{"formula": "gaseous Ga(OH2)", "case": "name: aquagallium", "xc": "ωB97X-D3(BJ)", "harmonic wave number ν̃ of vibration 1 of 6 in order of increasing energy [1/cm]": 163, "harmonic wave number ν̃ of vibration 2 of 6 in order of increasing energy [1/cm]": 222, "harmonic wave number ν̃ of vibration 3 of 6 in order of increasing energy [1/cm]": 246, "harmonic wave number ν̃ of vibration 4 of 6 in order of increasing energy [1/cm]": 1607, "harmonic wave number ν̃ of vibration 5 of 6 in order of increasing energy [1/cm]": 3833, "harmonic wave number ν̃ of vibration 6 of 6 in order of increasing energy [1/cm]": 3942}
{"formula": "amorphous SiO2 with 4.1 OH/nm²", "case": "band of the bend of OH bonded to Si (one mode per cell) at the reacting site after the step O-H* + SiMe3Cl → O-SiMe2Cl* + CH4, in-plane cell area of 1.5 nm²", "xc": "rev-vdW-DF2", "remark": "such values missed their lab check in r2SCAN+rVV10; one small patch, and a learned potential made the glass; the product may have lower forms", "ω_harm [1/cm]": 992}